Simulation summary

Within r2SCAN+rVV10 with HSE06 band edges, a native Br interstitial in Cs2RbGe2Br7 (C2/m) (remark: further charges may be stable) is found to have a number of unpaired spins in charge state 0 of 1 and a number of unpaired spins in charge state -1 of 0.00.